Simulation summary

compound  symmetry  case  functional  remark  result
entrance-channel complex of the gas-phase MoCl3F + HF → MoCl2F2 + HCl protolysis  -  triplet multiplicity  PBE0-D3(BJ)//ωB97X-D3(BJ)  not checked against measurements  relative enthalpy at 298 K (vs. separated reactants) -25.8 kJ mol⁻¹
alpha-quartz SiO2  P3221  As on Si's site next to C on O's site, net spin 1 μB at charge 0 and 0 μB at charge -1  HISS + one-dimensional multiphonon theory with HSE06 coupling  it has rearranged away from the named sites; depends on where the coupling is taken; such values missed their lab check badly, and real capture can be far faster  direct MPE electron capture cross section at 300 K (initial charge 0) 4.9e-20 cm²
reaction AlH3(N(CH3)3)* → AlH3* + N(CH3)3* on Al-terminated γ-TiAl(110) precovered with 7.3 Br per nm²  -  1.37 nm² surface supercell  harmonic transition-state theory on optB88-vdW//rev-vdW-DF2  the same calculation in rev-vdW-DF2 missed its lab check on clean surfaces' barriers; the surface itself rearranges; the layer rearranges into a lower form than its reference; an adsorbed state may be short-lived; it may split as it lands; the layer has a lower arrangement that the search missed; the barrier may be too high, as the path starts above the reactants' lowest state; the saddle has no imaginary mode on a rigid slab; counts from the reactant's rearranged layer; the top may be too high, as its layer is in a higher form than the reactant's; may include a further rebuilding of the surface; may be too fast, as any rise to the separated fragments isn't counted  log10 kf(200 °C) in s⁻¹ 0.8; log10 kf(300 °C) in s⁻¹ 3.0; log10 kf(400 °C) in s⁻¹ 4.5
Zn-O bond cleavage in Zn(OH)(H2O)2-OSn(OH)3 (a cluster model for In, Ga, Zn or Sn oxides such as IGZO or ITO) by HF2⁻ in aqueous solution  -  3 additional explicit water molecules, 1 M etchant, pathway in which the metal first binds the incoming group  ωB97M-V/C-PCM//B3LYP-D4  this method missed its lab check; the metal has fewer neighbors than in many solids, so may react far more easily than its film; the metal may hold too few waters; ωB97M-V's barriers on metals are below measured ones; forms with a further bridge, which can be much lower, were left out  overall free-energy barrier ΔG‡ (25 °C, largest climb from the reactants or any earlier minimum) 45.3 kJ mol⁻¹; log10(k_Eyring/s⁻¹) per bond at 25 °C with 1 mol/L etchant 4.9
β-Ga2O3  -  Ga-site Rh (RhGa), charge +2, spin 1, on the Ga site with 6 O at a mean 2.00 Å, about Cs symmetry, nucleus: O with 3 Ga at 1.92 to 2.10 Å and 1 Rh at 2.01 Å, 2.01 Å from the atom with the most spin, mean of 2 alike  r²SCAN on HSE06 geometries  -  ¹⁷O CQ -3.66 MHz; Voronoi spin population of the atom 0.019 electrons
pristine (110) facet of rutile-type TiO2  -  surface Ti atom (bonded to 5 O, and to N of the adsorbate; 1.2 Å below the adsorbate-free surface's top heavy atom; one of 2 alike) beside the adsorbed product of the step N2H4 → NHNH2* + H* (N2H4 dissociates at a bond to H), adsorbate coverage of 0.87 per nm²  HSE06 ΔSCF on r²SCAN+rVV10 geometries  its calibration, in a metal, may not carry over; the product may have lower forms; less sure for a transition metal in a compound  Ti 2p3/2 core ionization energy (relative to the vacuum level of the surface with no adsorbate, calibrated using one experimental peak) 463.86 eV
zinc blende ZnSe  F-43m  Se-site Cl adjacent to the H interstitial (Cl_Se–H_i), charge state 0  r2SCAN  -  avg. Bader charge (2 Zn sites, 2.0 Å from defect center) 0.85 e; avg. Bader charge (2 Zn sites, 3.1 Å from defect center) 0.86 e; avg. Bader charge (4 Se sites, 3.7 Å from defect center) -0.79 e; avg. Bader charge (2 Se sites, 4.0 Å from defect center) -0.80 e; avg. Bader charge (2 Zn sites, 4.2 Å from defect center) 0.80 e; avg. Bader charge (4 Se sites, 4.6 Å from defect center) -0.79 e
aqueous [Zr(C5H8NO2)(OH)3(H2O)]  -  octahedral, singlet, ligand bound by 1 amine N and 1 carboxyl O; ligand, in any protonation state: L-prolinate  ωB97M-V/SMD//B3LYP-D4 with 12 explicit outer waters  -  net intrinsic atomic orbital charge of the outer-sphere water molecules 0.03 e
Si–N bond cleavage by aqueous OH⁻ in the silicon nitride cluster model Si(OH)3-NHSiH3  -  2 additional explicit water molecules, 1 M etchant, associative mechanism  r²SCAN-D4/SMD//B3LYP-D4  this method missed its lab check; ωB97M-V's Si-N barriers are far below those from measured etch rates  overall free-energy barrier ΔG‡ (25 °C, largest climb from the reactants or any earlier minimum) 51.1 kJ mol⁻¹; log10(k_Eyring/s⁻¹) per bond at 25 °C with 1 mol/L etchant 3.8
elementary step SiH2I2* → SiH2I* + I* on the F-precovered (5.1 per nm²) Si-terminated PtSi(011) surface, axes b < a < c  -  1.58 nm² surface supercell  optB88-vdW//rev-vdW-DF2  the same calculation in rev-vdW-DF2 missed its lab check on clean surfaces' barriers; the barrier may be too high, as the path starts above the reactants' lowest state; the surface itself rearranges; the layer rearranges into a higher form than its reference, and a lower one may exist; it binds differently on the clean surface  change in apparent activation energy relative to the clean surface, both measured from the gas phase 0.96 eV
gaseous Si(NMe2)3(OiPr)  -  name: tris(dimethylamino)(isopropoxy)silane  binary-encounter-Bethe (BEB) theory on G0W0 levels//ωB97X-D3(BJ)  this method missed its lab check  peak electron-impact TICS 39.8 Å²
adsorbed C2H4 on a bare β-Si3N4 (0001) surface  -  adsorbed without dissociation, 0.67/nm²  r²SCAN+rVV10  not checked against measurements; the surface is metastable, as it has a lower form  E_ads (negative for stable adsorption) -2.73 eV
cubic MgO  Fm-3m  Mg-site Li adjacent to Mg-site Li (LiMg–LiMg), charge -1, spin 1/2, about C2v symmetry, nucleus: Mg with 6 O at 2.06 to 2.14 Å, 4.78 Å from the atom with the most spin, mean of 2 alike  DD-PBE0 on HSE06 geometries  HSE06, which gave the structure, may spread the hole too far; the isotropic part lacks core polarization  ²⁵Mg isotropic hyperfine coupling constant 0.25 MHz; b(²⁵Mg) = (A∥ − a)/2 -0.08 MHz
F diffusion along the Σ5 (310)[001] symmetric tilt grain boundary in fcc Cu  -  -  PBEsol  the same calculation in r2SCAN missed its lab check  relative energy of substitutional F, referenced to the most stable F state there 0.00 eV; ΔE(F_Cu–V_Cu) vs. the lowest-energy F configuration there 0.52 eV; energy difference between interstitial F and the most stable state of F there 0.16 eV
ligand redistribution SnCl2(g) + GeH4(g) → SnHCl(g) + GeH3Cl(g)  -  -  transition-state theory with Eckart tunneling on CCSD(T)//ωB97X-D3(BJ)  not checked against measurements; its basis overbinds saddles with such heavy atoms, so the barrier is probably too low  log₁₀[k∞(100 °C)/(cm³ molec⁻¹ s⁻¹)] -27.5; log₁₀[k∞(200 °C)/(cm³ molec⁻¹ s⁻¹)] -24.5; log₁₀[k∞(300 °C)/(cm³ molec⁻¹ s⁻¹)] -22.5; log₁₀[k∞(400 °C)/(cm³ molec⁻¹ s⁻¹)] -21.0
TiSi2 deposition via TiI4(g) + 3 SiH3CH3(g) → TiSi2(s) + SiI4(g) + 3 H2(g) + 3 CH4(g)  -  -  ωB97M-V with measured sublimation enthalpies and rev-vdW-DF2's formation energy of the solid  this method missed its lab check  enthalpy change of the reaction at 298 K -1.96 eV
borosilicate glass with four B to 15 Si (modelled as Si30B8O72)  -  one H2O molecule, at one cell's lowest site, centred 2.04 Å from the nearest atom of the undisturbed glass, closest contact O to B 1.63 Å  r²SCAN on r²SCAN+rVV10 geometries  not checked against measurements; the glass is a bond-switching model  energy of solution from the gas phase (negative if energetically favourable) -0.64 eV
S-site-doped 2H-WS2 (P63/mmc) with an atomic ratio Te/(S + Te) of 1% (3.7×10²⁰ cm⁻³)  -  bulk layered compound, periodic impurities in the neutral charge state, lattice vectors from r2SCAN+rVV10 before doping, SOC off  LAK on r²SCAN+rVV10 geometries  not checked against measurements  scattering potential of the dopant for conduction electrons (product of cell volume and r.m.s. matrix element, wave vector change 0.79 Å⁻¹, 0.02 eV from the band edge) 4 eV Å³
uncovered (111) face of nickel  -  Si atom (in SiH3; bonded to 3 H, and to 3 Ni of the surface) of the adsorbed product of the step SiH4 → SiH3* + H*, adsorbate coverage of 1.20 per nm²  RPBE ΔSCF on r²SCAN+rVV10 geometries  its lab check passed, but had no case like this; the product may have lower forms  Si 2p3/2 core-level binding energy relative to EF (calibrated against one experimental peak) 99.77 eV
Si(111) terminated with one H per outermost Si atom  -  etch step (*Si)SiBr3 + Br(g) → *Si• + SiBr4(g) (Br• breaking the last Si-Si back bond; once the site has reacted with 2 HBr), surface unit cell of 1.15 nm²  rev-vdW-DF2//r²SCAN+rVV10  not checked against measurements; its electronic state is in doubt; the path was followed in a higher electronic state; without the halogen atom's spin-orbit coupling  ΔE from separated reactants to adsorbed products, prior to desorption -2.39 eV
m-HfO2(001) between two TaN(001) contacts  -  Ta atom (bonded to 1 H at 1.91 Å, 5 N at 2.08 to 2.48 Å and 1 Ta at 2.84 Å; bonded to the added H; in the electrode's outer plane) at interstitial H (1.8 Å into the monoclinic HfO2(001) from the electrode's outer plane) in a stack  LAK ΔSCF on r²SCAN geometries  atoms' shifts narrowly missed their lab check; one small model of the interface; the stack has a lower, rebuilt form  defect-induced shift in the Ta 4f binding energy of the same atom -0.06 eV
amorphous In-Zn mixed oxide with a molar In-to-Zn ratio of 1:2  -  Zn atom (bonded to 4 O; 3.78 Å from the defect) at two interstitial H from a split H2 (charge 0; as one H on metal and a hydroxyl; the metals nearest to either H are Zn at 1.6 Å, Zn at 2.4 Å, Zn at 2.4 Å, Zn at 2.5 Å and In at 2.6 Å)  r2SCAN  not checked against measurements; a learned potential made the glass; with the core hole its sign may differ  initial-state Zn 1s core-level binding energy shift relative to the Zn average in the defect-free film 0.21 eV; initial-state Zn 1s core-level binding energy shift relative to the same atom in the defect-free structure 0.08 eV
bare GaAs (110) substrate  -  O atom (bonded to H and O) of intact adsorbed H2O2, adsorbate coverage of 0.74 per nm²  PBEsol ΔSCF on r²SCAN+rVV10 geometries  its lab check passed, but had no case like this; at best metastable, as a reacted form is lower; less sure, as electrons probably drifted into a level that the hole pulls down  O 1s core ionization energy (relative to the vacuum level of the surface with no adsorbate, calibrated using one experimental peak) 537.53 eV
amorphous Ga-Zn oxide (Ga:Zn = 1:1)  -  metal with a share of the trapped electrons at an O vacancy holding one H (charge -1; with two electrons trapped on metals)  LAK ΔSCF on r²SCAN geometries  not checked against measurements; a learned potential made the glass; some sites include a lasting rearrangement of the glass  Ga 2p XPS BE shift variability between sites where the probed atom is Ga (1 SD, n = 29) 0.29 eV
aqueous cleavage of the Si-O bond of Si(CH3)(OH)2-OSiH3 (a cluster model of a low-k organosilicate) by H2O2 (keeping its O-O bond)  -  3 additional explicit water molecules, 1 M etchant, associative mechanism  PBE0-D3(BJ)/SMD//B3LYP-D4  this method missed its lab check  overall free-energy barrier ΔG‡ (25 °C, largest climb from the reactants or any earlier minimum) 96.4 kJ mol⁻¹; log10(k_Eyring/s⁻¹) per bond at 25 °C with 1 mol/L etchant -4.1
amorphous indium gallium zinc oxide with an atomic ratio of In:Ga:Zn = 3:1:1  -  O atom (bonded to 3 In and 1 Zn; 2.81 Å from the defect) at an O vacancy (charge 0; the missing O was bonded to 2 In, 1 Ga and 1 Zn; nearest metals Ga at 1.4 Å, In at 2.0 Å, In at 2.2 Å, Zn at 2.6 Å and Ga at 3.2 Å)  r2SCAN  not checked against measurements; a learned potential made the glass; it may ionize in a larger cell; with the core hole its sign may differ  initial-state O 1s core-level binding energy shift relative to the O average in the defect-free film 0.46 eV; initial-state O 1s core-level binding energy shift relative to the same atom in the defect-free structure 0.06 eV
initially clean Al(100) with 0.8 O atoms added per nm²  -  recoil ejection of O from the surface, 9.129 eV primary knock-on atom O in the topmost position, 3 O–Al bonds to the slab, directed along the normal toward vacuum, 1.27 nm² cell, 0 K, one simulation  r²SCAN molecular dynamics  -  outward z-displacement of O at time 5.24 fs 0.54 Å; outward z-displacement of O at time 11.12 fs 1.07 Å; outward z-displacement of O at time 17.1 fs 1.51 Å; outward z-displacement of O at time 26.12 fs 2.04 Å; outward z-displacement of O at time 36.97 fs 2.56 Å; outward z-displacement of O at time 47.34 fs 3.00 Å
antipolar orthorhombic Pbca HfO2 with a scandium cation fraction of 6.25% and a compensating oxygen-vacancy concentration of 1.56% of O sites  -  epitaxially strained to the (111) plane of the polar phase at 0% biaxial strain, in its own lowest-energy orientation, single Hf30Sc2O63 SQS  r²SCAN+rVV10  -  effective coordination number of Sc 6.3; average bond length of Sc 2.142 Å; effective coordination number of Hf 6.8; average bond length of Hf 2.133 Å; effective coordination number of O 3.5; average bond length of O 2.132 Å
aqueous cleavage of the Ge-O bond in Ge(GeH3)3-OGeH3 (cluster model of germanium's native oxide) by HF2⁻  -  3 additional explicit water molecules, 1 M etchant, associative mechanism  LC-ωPBE-D3(BJ)/SMD//B3LYP-D4  this method missed its lab check; the change with temperature is unreliable  log10(k_Eyring/s⁻¹) per bond at 80 °C with 1 mol/L etchant 2.0
a single Zn adatom on bare Ge(100), with buckled dimers (p(2×2))  -  -  rev-vdW-DF2  the same calculation in r2SCAN+rVV10 missed its lab check on barriers  minimum activation energy for surface diffusion by hopping 0.405 eV; activation energy for surface diffusion by hopping, second-lowest-barrier direction 0.516 eV
reaction [TeO(OH)2(H2O)] + C2H5NO2 ⇌ [TeO(C2H5NO2)(OH)2] + H2O in aqueous solution  -  ligand, in any protonation state: glycinate  ωB97M-V/SMD//B3LYP-D4 with no outer waters  not checked against measurements, and ωB97M-V/SMD's mean absolute error on binding constants is 9.3 log units  log Keq at 25 °C 2.1; standard free energy of reaction (ΔG°_r, 25 °C) -12.1 kJ mol⁻¹
LaF3(0001) surface  -  ligand transfer F* + NbCl5 → Cl* + NbFCl4, which hands Cl to a top La atom (originally bonded to 9 F), surface unit cell of 1.33 nm²  rev-vdW-DF2//r²SCAN+rVV10  r2SCAN+rVV10 missed its lab check on barriers; a higher saddle may lie on the way; a lower path may exist; a more strongly bound state lies off this path  maximum energy climb along the path through desorption, from any state to a later one 1.09 eV